Calculated properties

DFT-r2SCAN run on Ca₄SeSF₄ in C2/m, #12 finished: average electronic part of the relative permittivity = 3.288, long-wavelength refractive index n∞ averaged over polarisation directions = 1.813
PET-OMat-S (machine-learned potential) run on CuHfN₂ in I4₁/amd, #141 finished: G_VRH = 76.84 GPa, VRH Young's modulus = 201.4 GPa, elastic stiffness constant C11 = 401.6 GPa, elastic stiffness constant C12 = 184.5 GPa, elastic stiffness constant C13 = 125.6 GPa, elastic stiffness constant C33 = 156.1 GPa
GW (G₀W₀@r2SCAN) run on Si₂CN₄ in Aea2, #41, sheared by +0.75% between the [001] and [100] axes finished: calculated band gap = 6.9 eV
rigid-ion Morse (force field) run on SiGeO4 in I41md finished: cell volume per atom = 9 Å³/atom
PET-MAD-S 1.6+D3(BJ) (machine-learned potential) run on RbMg₄PAs₂ in P4/mmm, #123 (remark: without LO-TO splitting) finished: top zone-centre optical mode = 329 1/cm
DFT-PBEsol run on HfTiSi in P4/nmm, #129 finished: formation enthalpy = -0.8 eV/atom
DFT-r2SCAN run on Co₉AlGa₂ in Immm, #71 finished: density of states within about 0.4 eV of the Fermi energy = 0.790 states/eV per atom, spin polarization near the Fermi level = -62.67 %, G_VRH = 86.28 GPa, VRH Young's modulus = 223.7 GPa, frequency of the highest optical mode at Γ in the computed cell = 365.5 1/cm, maximum spin magnetic moment on a single atom = 2.160 Bohr magnetons
DFT-PBEsol run on BaLi₂SiTe₃Se in Cm, #8 finished: min. optical phonon freq. at Γ (imag. as negative) = 45.27 1/cm
DFT-HSE06 run on MgPt₂Ga in I4/mmm, #139 finished: cell volume per atom = 15 Å³/atom
PET-MAD-S 1.6 (machine-learned potential) run on Pb2Sn2HgS5 in Cm (remark: without LO-TO splitting) finished: top zone-centre optical mode = 332 1/cm
DFT-HSE06 run on Sr₂AlBiO₆ in I4/m, #87 finished: min. optical phonon freq. at Γ (imag. as negative) = -32.48 1/cm
optPBE-vdW run on Rb₂BiSbO₄ in C2, #5, under uniaxial strain of +3% in the [100] direction, other dimensions fixed finished: E(ε) − E(0) = 2.386 meV per atom, longitudinal stress in uniaxial tension (+) or compression (−) = 1.342 GPa
DFT-PBEsol run on NbVO₅ in P4/nmm, #129 (remark: without LO-TO splitting) finished: top zone-centre optical mode = 975 1/cm
DFT-r2SCAN run on Ba₄NiPt in P2/m, #10 finished: cell volume per atom = 45 Å³/atom
PET-OMat-S (machine-learned potential) run on Cd₃PbSe₄ in Pmmm, #47 (remark: without LO-TO splitting) finished: top zone-centre optical mode = 154 1/cm
DFT-PBEsol run on HgYOSe in C2, #5 (remark: without LO-TO splitting) finished: top zone-centre optical mode = 536 1/cm
DFT-r2SCAN run on ordered Ga₀.₂Al₀.₈P in I4̄, #82, under biaxial strain of -0.8% in the (001) plane finished: cell parameter a = 8.577 Å, lattice parameter c = 5.509 Å, crystal density = 2.724 g/cm^3, mean nearest-neighbor separation = 2.361 Å, shortest Ga–X distance (X in the first shell) = 2.362 Å, largest Ga–ligand distance in the first coordination shell = 2.362 Å
DFT-PBEsol run on germanium diselenide in Pa3̄, #205 finished: cell volume per atom = 24 Å³/atom
WC run on Sr₂Au₃Ge in R3̄m, #166 finished: density of states within about 0.2 eV of the Fermi energy = 0.411 states/eV per atom
DFT-r2SCAN run on β-TaNO in P21/c, +1% biaxial strain in the (001) plane finished: E(ε) − E(0) = 3.721 meV per atom, average in-plane stress (tensile positive) = 5.497 GPa
DFT-PBEsol run on Li2CdSiS2Te2 in Fmm2 (remark: doubtful) finished: ε(0) = 10
HSE06+D3(BJ) run on ordered Hf₀.₅Zr₀.₅S₁.₅Te₀.₅ in P3m1, #156, (0001) biaxial strain, ε∥ = +1.5%, ε⊥ = 0 finished: calculated band gap = 0.0 eV
DFT-r2SCAN run on TiCuGe in P6̄2m, #189, in the unit cell of TiPdGe finished: density of states within about 0.2 eV of the Fermi energy = 0.955 states/eV per atom
r2SCAN-L run on Ca₃Zn in Pm3̄m, #221, in the unit cell of Ca₃Mg (remark: doubtful) finished: mean Fermi velocity ⟨vF⟩ = 3.382 10⁵ m/s
DFT-r2SCAN run on ordered Al₀.₂₅In₀.₂₅Ga₀.₅As₀.₇₅Sb₀.₂₅ in Amm2, #38, under biaxial strain of +3% in the (001) plane finished: largest In–ligand distance in the first coordination shell = 2.723 Å, strain perpendicular to the (001) plane = -2.890 %
DFT-PBEsol run on In₃AlN₃Sb in R3m, #160 finished: density of states within about 0.2 eV of the Fermi energy = 0.151 states/eV per atom
GAM run on ordered Ba₂Sb₀.₅As₀.₅ in Cmcm, #63 finished: cell volume per atom = 44 Å³/atom
DFT-HSE06 run on AgRhSe₂ in R3̄m, #166 finished: formation enthalpy = -0.4 eV/atom
DFT-PBEsol run on RbScIn₂Cl₆ in R3, #146 finished: cell parameter a = 7.598 Å, lattice parameter c = 18.94 Å, crystal density = 3.014 g/cm^3, mean nearest-neighbor separation = 2.665 Å
SCAN+rVV10 run on YZnGa2Al4 in P4/mmm finished: cell volume per atom = 18 Å³/atom
HSE06+BSE run on SrSeO4 in I41/a, -2.25% biaxial strain in the (001) plane finished: Eb^exc of the direct-exciton ground state = 1.693 eV, refractive index n at 589 nm with electron-hole interaction = 1.817
DFT (LDA) run on ordered Sn₀.₂Ge₀.₈Se₀.₈Te₀.₂ in R3m, #160, under biaxial strain of -1.5% in the (0001) plane finished: calculated band gap = 0.0 eV